Calculated properties

- gaseous AlHCl2, name: dichlorohydridoaluminium: G0W0@ωB97X-D3(BJ)//ωB97X-D3(BJ) (remark: not checked against measurements) binding energy of occupied level 2 counted down from the HOMO, degenerate levels counted once 12.3 eV, binding energy of occupied level 3 counted down from the HOMO, degenerate levels counted once 12.9 eV, binding energy of occupied level 4 counted down from the HOMO, degenerate levels counted once 13.4 eV, binding energy of occupied level 5 counted down from the HOMO, degenerate levels counted once 13.8 eV, binding energy of occupied level 6 counted down from the HOMO, degenerate levels counted once 15.7 eV, binding energy of occupied level 7 counted down from the HOMO, degenerate levels counted once 25.3 eV
- gaseous Al(SiH3)Cl2, name: dichloro(silyl)aluminium: G0W0@ωB97X-D3(BJ)//ωB97X-D3(BJ) (remark: not checked against measurements) binding energy of occupied level 2 counted down from the HOMO, degenerate levels counted once 11.9 eV, binding energy of occupied level 3 counted down from the HOMO, degenerate levels counted once 12.2 eV, binding energy of occupied level 4 counted down from the HOMO, degenerate levels counted once 12.7 eV, binding energy of occupied level 5 counted down from the HOMO, degenerate levels counted once 13.0 eV, binding energy of occupied level 6 counted down from the HOMO, degenerate levels counted once 13.6 eV, binding energy of occupied level 7 counted down from the HOMO, degenerate levels counted once 15.2 eV
- gaseous SbFCl2, name: dichlorofluoroantimony: G0W0@ωB97X-D3(BJ)//ωB97X-D3(BJ) (remark: not checked against measurements) binding energy of occupied level 2 counted down from the HOMO, degenerate levels counted once 11.9 eV, binding energy of occupied level 3 counted down from the HOMO, degenerate levels counted once 12.2 eV, binding energy of occupied level 4 counted down from the HOMO, degenerate levels counted once 12.5 eV, binding energy of occupied level 5 counted down from the HOMO, degenerate levels counted once 13.1 eV, binding energy of occupied level 6 counted down from the HOMO, degenerate levels counted once 13.8 eV, binding energy of occupied level 7 counted down from the HOMO, degenerate levels counted once 15.2 eV
- gaseous MgFCl, name: chlorofluoromagnesium: G0W0@ωB97X-D3(BJ)//ωB97X-D3(BJ) (remark: not checked against measurements) binding energy of occupied level 2 counted down from the HOMO, degenerate levels counted once 13.0 eV, binding energy of occupied level 3 counted down from the HOMO, degenerate levels counted once 13.9 eV, binding energy of occupied level 4 counted down from the HOMO, degenerate levels counted once 14.7 eV, binding energy of occupied level 5 counted down from the HOMO, degenerate levels counted once 24.4 eV, binding energy of occupied level 6 counted down from the HOMO, degenerate levels counted once 34.8 eV
- gaseous InO(OH), name: hydroxooxoindium: G0W0@ωB97X-D3(BJ)//ωB97X-D3(BJ) (remark: not checked against measurements) binding energy of occupied level 2 counted down from the HOMO, degenerate levels counted once 11.3 eV, binding energy of occupied level 3 counted down from the HOMO, degenerate levels counted once 12.6 eV, binding energy of occupied level 4 counted down from the HOMO, degenerate levels counted once 13.6 eV, binding energy of occupied level 5 counted down from the HOMO, degenerate levels counted once 17.1 eV, binding energy of occupied level 6 counted down from the HOMO, degenerate levels counted once 23.7 eV, binding energy of occupied level 7 counted down from the HOMO, degenerate levels counted once 25.9 eV
- gaseous SbMe2Ph, name: dimethyl(phenyl)antimony: G0W0@ωB97X-D3(BJ)//ωB97X-D3(BJ) (remark: not checked against measurements) binding energy of occupied level 2 counted down from the HOMO, degenerate levels counted once 9.1 eV, binding energy of occupied level 3 counted down from the HOMO, degenerate levels counted once 10.3 eV, binding energy of occupied level 4 counted down from the HOMO, degenerate levels counted once 10.7 eV, binding energy of occupied level 5 counted down from the HOMO, degenerate levels counted once 12.2 eV, binding energy of occupied level 6 counted down from the HOMO, degenerate levels counted once 12.6 eV, binding energy of occupied level 7 counted down from the HOMO, degenerate levels counted once 13.2 eV
- gaseous InH2(SiMe3), name: dihydrido(trimethylsilyl)indium: G0W0@ωB97X-D3(BJ)//ωB97X-D3(BJ) (remark: not checked against measurements) binding energy of occupied level 2 counted down from the HOMO, degenerate levels counted once 10.1 eV, binding energy of occupied level 3 counted down from the HOMO, degenerate levels counted once 11.0 eV, binding energy of occupied level 4 counted down from the HOMO, degenerate levels counted once 13.5 eV, binding energy of occupied level 5 counted down from the HOMO, degenerate levels counted once 13.8 eV, binding energy of occupied level 6 counted down from the HOMO, degenerate levels counted once 14.4 eV, binding energy of occupied level 7 counted down from the HOMO, degenerate levels counted once 14.7 eV
- gaseous ZnEtI, name: ethyliodozinc: G0W0@ωB97X-D3(BJ)//ωB97X-D3(BJ) (remark: not checked against measurements) binding energy of occupied level 2 counted down from the HOMO, degenerate levels counted once 9.9 eV, binding energy of occupied level 3 counted down from the HOMO, degenerate levels counted once 11.8 eV, binding energy of occupied level 4 counted down from the HOMO, degenerate levels counted once 12.8 eV, binding energy of occupied level 5 counted down from the HOMO, degenerate levels counted once 13.1 eV, binding energy of occupied level 6 counted down from the HOMO, degenerate levels counted once 14.8 eV, binding energy of occupied level 7 counted down from the HOMO, degenerate levels counted once 15.3 eV